HSE06 with spin–orbit coupling run on Sr₃Nb₂O₈ (R-3m), conduction-band electrons finished: peak relaxation-time-normalized power factor at 300 K = 2.8 ×10¹⁰ W/(m K² s), peak relaxation-time-normalized power factor at 600 K = 8.0 ×10¹⁰ W/(m K² s), peak relaxation-time-normalized power factor at 900 K = 15 ×10¹⁰ W/(m K² s)
r2SCAN with spin–orbit coupling run on hexagonal BaBr2 (P-62m), holes finished: peak relaxation-time-normalized power factor at 300 K = 12 ×10¹⁰ W/(m K² s), peak relaxation-time-normalized power factor at 600 K = 19 ×10¹⁰ W/(m K² s), peak relaxation-time-normalized power factor at 900 K = 22 ×10¹⁰ W/(m K² s)
r2SCAN with spin–orbit coupling run on Au₂S (Pn-3m), conduction-band electrons finished: peak relaxation-time-normalized power factor at 300 K = 16 ×10¹⁰ W/(m K² s), peak relaxation-time-normalized power factor at 600 K = 52 ×10¹⁰ W/(m K² s), peak relaxation-time-normalized power factor at 900 K = 91 ×10¹⁰ W/(m K² s)
HSE06 with spin–orbit coupling run on Cd2ZnTe2Se (Cmc21), holes finished: peak relaxation-time-normalized power factor at 300 K = 4.7 ×10¹⁰ W/(m K² s), peak relaxation-time-normalized power factor at 600 K = 14 ×10¹⁰ W/(m K² s), peak relaxation-time-normalized power factor at 900 K = 24 ×10¹⁰ W/(m K² s)
r2SCAN with spin–orbit coupling run on Rb₂PaF₇ (C2/c), conduction-band electrons (remark: The electrons are so heavy that they may hop rather than move in bands, which the calculation assumes) finished: peak relaxation-time-normalized power factor at 300 K = 0.43 ×10¹⁰ W/(m K² s), peak relaxation-time-normalized power factor at 600 K = 0.46 ×10¹⁰ W/(m K² s), peak relaxation-time-normalized power factor at 900 K = 0.44 ×10¹⁰ W/(m K² s)
r2SCAN with spin–orbit coupling run on Ge₃TeSe₂ (P3m1), holes (remark: The undoped crystal's own electrons and holes change the coefficient by 10 μV/K or more up to 10¹⁸ per cm³ at 600 K and up to 10¹⁹ at 900 K, and the second set's often at heavier doping and lower temperature too. Those values, of which some even have their sign reversed, hang on the gap, and on giving electrons and holes the same relaxation time. r2SCAN usually makes a gap too narrow. HSE06 gives these bands a gap of 0.55 eV) finished: (PF/τ)_max (300 K, abs(S) ≥ 100 μV/K) = 9.5 ×10¹⁰ W/(m K² s)
r2SCAN with spin–orbit coupling run on NaBr·2H₂O (P2₁/c), conduction-band electrons finished: peak relaxation-time-normalized power factor at 300 K = 2.7 ×10¹⁰ W/(m K² s), peak relaxation-time-normalized power factor at 600 K = 7.6 ×10¹⁰ W/(m K² s), peak relaxation-time-normalized power factor at 900 K = 14 ×10¹⁰ W/(m K² s)
HSE06 with spin–orbit coupling run on Ba₂YNbO₆ (Fm-3m), holes finished: peak relaxation-time-normalized power factor at 300 K = 35 ×10¹⁰ W/(m K² s), peak relaxation-time-normalized power factor at 600 K = 62 ×10¹⁰ W/(m K² s), peak relaxation-time-normalized power factor at 900 K = 76 ×10¹⁰ W/(m K² s)
r2SCAN with spin–orbit coupling run on AgCuAl₂Te₄ (I-42m), conduction-band electrons (remark: The undoped crystal's own electrons and holes change the coefficient by 10 μV/K or more up to 10¹⁸ per cm³ at 900 K, and the second set's often at heavier doping and lower temperature too. Those values hang on the gap, and on giving electrons and holes the same relaxation time. r2SCAN usually makes a gap too narrow. HSE06 gives these bands a gap of 1.30 eV) finished: (PF/τ)_max (300 K, abs(S) ≥ 100 μV/K) = 5.2 ×10¹⁰ W/(m K² s), (PF/τ)_max (600 K, abs(S) ≥ 100 μV/K) = 19 ×10¹⁰ W/(m K² s), (PF/τ)_max (900 K, abs(S) ≥ 100 μV/K) = 55 ×10¹⁰ W/(m K² s)
HSE06 with spin–orbit coupling run on CaNbO₄ (P-1), conduction-band electrons finished: peak relaxation-time-normalized power factor at 300 K = 12 ×10¹⁰ W/(m K² s), peak relaxation-time-normalized power factor at 600 K = 17 ×10¹⁰ W/(m K² s), peak relaxation-time-normalized power factor at 900 K = 18 ×10¹⁰ W/(m K² s)
r2SCAN with spin–orbit coupling run on MoP₄ (C2/c), holes (remark: The undoped crystal's own electrons and holes change the coefficient by 10 μV/K or more up to 10²⁰ per cm³ at 300 K, up to 10²⁰ at 600 K and up to 10²⁰ at 900 K, and the second set's often at heavier doping and lower temperature too. Those values, of which some even have their sign reversed, hang on the overlap, and on giving electrons and holes the same relaxation time. r2SCAN can close a real gap. HSE06 gives these bands a gap of 0.03 eV) finished: peak relaxation-time-normalized power factor at 300 K = 2.4 ×10¹⁰ W/(m K² s), peak relaxation-time-normalized power factor at 600 K = 9.1 ×10¹⁰ W/(m K² s), peak relaxation-time-normalized power factor at 900 K = 18 ×10¹⁰ W/(m K² s)
r2SCAN with spin–orbit coupling run on ordered Hf₀.₂₅Zr₀.₇₅O₂ (I-42m), holes finished: peak relaxation-time-normalized power factor at 300 K = 49 ×10¹⁰ W/(m K² s), peak relaxation-time-normalized power factor at 600 K = 83 ×10¹⁰ W/(m K² s), peak relaxation-time-normalized power factor at 900 K = 98 ×10¹⁰ W/(m K² s)
HSE06 with spin–orbit coupling run on Li2ZrF6 (C2/c), electrons (remark: The electrons are so heavy that they may hop rather than move in bands, which the calculation assumes) finished: peak relaxation-time-normalized power factor at 300 K = 8.4 ×10¹⁰ W/(m K² s), peak relaxation-time-normalized power factor at 600 K = 7.9 ×10¹⁰ W/(m K² s), peak relaxation-time-normalized power factor at 900 K = 6.8 ×10¹⁰ W/(m K² s)
HSE06 with spin–orbit coupling run on YCuHfS₄ (Imma), conduction-band electrons finished: peak relaxation-time-normalized power factor at 300 K = 2.5 ×10¹⁰ W/(m K² s), peak relaxation-time-normalized power factor at 600 K = 9.9 ×10¹⁰ W/(m K² s), peak relaxation-time-normalized power factor at 900 K = 22 ×10¹⁰ W/(m K² s)
HSE06 with spin–orbit coupling run on InSb₃S₆ (P2₁/m), holes finished: peak relaxation-time-normalized power factor at 300 K = 12 ×10¹⁰ W/(m K² s), peak relaxation-time-normalized power factor at 600 K = 21 ×10¹⁰ W/(m K² s), peak relaxation-time-normalized power factor at 900 K = 28 ×10¹⁰ W/(m K² s)
HSE06 with spin–orbit coupling run on Nb2Ir2InSb (I-42d), electrons finished: peak relaxation-time-normalized power factor at 300 K = 7.4 ×10¹⁰ W/(m K² s), peak relaxation-time-normalized power factor at 600 K = 19 ×10¹⁰ W/(m K² s), peak relaxation-time-normalized power factor at 900 K = 29 ×10¹⁰ W/(m K² s)